| Formula | Space group | System | Functional | Remark | Result |
|---|---|---|---|---|---|
| TaNbCP | P-6m2 | (11-20) surface, 8.1 Å film | PBE | - | film thickness (nucleus to nucleus) 6.856 Å |
| tetragonal CsKH$_{2}$F$_{4}$(100) surface | I422 | 8.9 Å film | PBEsol | - | film thickness (nucleus to nucleus) 7.032 Å |
| Sb2STe2 | C2/m | (010) surface, 4.1 Å film | PBE | doubtful: the cells may differ in a second way, such as a distortion that only some of them made, so their differences needn't come from the stated change | film thickness (nucleus to nucleus) 3.781 Å |
| SrCdSnH2 | P3m1 | (11-20) surface, 11.9 Å film | PBEsol | - | film thickness (nucleus to nucleus) 11.28 Å; shortest interatomic distance 1.812 Å |
| hexagonal LiHg$_{3}$(0001) surface | P6$_{3}$/mmc | 4.8 Å film | r²SCAN | - | film thickness (nucleus to nucleus) 2.659 Å |
| monoclinic sodium hydrogen sulfide(100) surface | P2$_{1}$/m | 11.3 Å film | r²SCAN | - | film thickness (nucleus to nucleus) 9.614 Å; shortest interatomic distance 1.345 Å |
| hexagonal LaNiSnH$_{2}$(11$\bar{2}$0) surface | P6$_{3}$/mmc | 6.7 Å film | PBE | - | film thickness (nucleus to nucleus) 4.833 Å; shortest interatomic distance 1.594 Å |
| Na3HF2 | C2/m | (001) surface, 19.0 Å film | PBE | - | film thickness (nucleus to nucleus) 18.09 Å; shortest interatomic distance 2.223 Å |
| monoclinic Li$_{4}$Cl$_{3}$Br(010) surface | C2/m | 3.6 Å film | PBEsol | - | film thickness (nucleus to nucleus) 2.738 Å |
| tellurium-I(0001) surface | - | 6.0 Å film | PBEsol | - | film thickness (nucleus to nucleus) 3.446 Å |
| rhombohedral CsRbH$_{2}$(11$\bar{2}$0) surface | R$\bar{3}$m | 8.6 Å film | PBEsol | - | film thickness (nucleus to nucleus) 6.608 Å; shortest interatomic distance 2.788 Å |
| tsumgallite (HGaO$_{2}$) | - | (010)-oriented surface, 7.4 Å film | PBEsol | - | film thickness (nucleus to nucleus) 6.378 Å; shortest interatomic distance 1.028 Å |
| orthorhombic barium hydride(010) surface | Pnma | 8.2 Å film | PBEsol | - | film thickness (nucleus to nucleus) 6.734 Å; shortest interatomic distance 2.455 Å |
| orthorhombic InGaS$_{2}$(100) surface | Pmn2$_{1}$ | 5.7 Å film | PBEsol | - | film thickness (nucleus to nucleus) 4.356 Å |
| fluorite-type scandium dihydride(110) surface | Fm$\bar{3}$m | 10.0 Å film | r²SCAN | - | film thickness (nucleus to nucleus) 8.687 Å; shortest interatomic distance 1.951 Å |
| CaHF | F-43m | (110) surface, 11.6 Å film | PBE | - | film thickness (nucleus to nucleus) 9.804 Å; shortest interatomic distance 2.235 Å |
| α-magnesium hydride(001) surface | - | 12.0 Å film | PBE | - | film thickness (nucleus to nucleus) 10.77 Å; shortest interatomic distance 1.834 Å |
| tetragonal strontium hydride bromide(100) surface | P4/nmm | 12.5 Å film | r²SCAN | - | film thickness (nucleus to nucleus) 10.85 Å; shortest interatomic distance 2.407 Å |
| HfTiH4 | R-3m | (11-20) surface, 6.6 Å film | PBE | - | film thickness (nucleus to nucleus) 5.200 Å; shortest interatomic distance 1.812 Å |
| RbLi2H3 | P-3m1 | (11-20) surface, 8.3 Å film | PBE | doubtful: the cells may differ in a second way, such as a distortion that only some of them made, so their differences needn't come from the stated change | film thickness (nucleus to nucleus) 10.47 Å; shortest interatomic distance 1.878 Å |
| cubic actinium dihydride(111) surface | Fm$\bar{3}$m | 10.1 Å film | r²SCAN | - | film thickness (nucleus to nucleus) 8.525 Å; shortest interatomic distance 2.437 Å |
| cubic copper(I) oxide(111) surface | Pn$\bar{3}$m | 9.9 Å film | PBE | doubtful | film thickness (nucleus to nucleus) 8.877 Å |
| MoSi2-type AlAu$_{2}$(001) surface | - | 13.1 Å film | PBEsol | doubtful | film thickness (nucleus to nucleus) 11.66 Å |
| rhombohedral LiAgH$_{3}$(11$\bar{2}$0) surface | R3c | 5.0 Å film | PBE | - | film thickness (nucleus to nucleus) 4.255 Å; shortest interatomic distance 1.686 Å |
| cubic strontium hydride(111) surface | Fm$\bar{3}$m | 6.8 Å film | PBE | - | film thickness (nucleus to nucleus) 4.984 Å; shortest interatomic distance 2.468 Å |
| Mg2OsH6 | Fm-3m | (111) surface, 15.3 Å film | PBEsol | - | film thickness (nucleus to nucleus) 13.63 Å; shortest interatomic distance 1.695 Å |
| CsKMnH6 | F-43m | (110) surface, 12.0 Å film | PBEsol | - | film thickness (nucleus to nucleus) 10.88 Å; shortest interatomic distance 1.633 Å |
| Li4NH | I41/a | (001) surface, 12.3 Å film | r²SCAN | - | film thickness (nucleus to nucleus) 11.61 Å; shortest interatomic distance 1.854 Å |
| monoclinic HfO2 | P21/c | (001) surface, 10.4 Å film | PBEsol | - | film thickness (nucleus to nucleus) 9.927 Å |
| tetragonal ZrHfO$_{4}$(100) surface | I$\bar{4}$m2 | 8.0 Å film | PBE | doubtful | film thickness (nucleus to nucleus) 6.373 Å |
| tetragonal KNaH$_{2}$(110) surface | P4/mmm | 15.4 Å film | LDA | - | film thickness (nucleus to nucleus) 13.26 Å; shortest interatomic distance 2.311 Å |
| cubic Na$_{2}$PtH$_{6}$(111) surface | Fm$\bar{3}$m | 12.5 Å film | r²SCAN | - | film thickness (nucleus to nucleus) 10.32 Å; shortest interatomic distance 1.635 Å |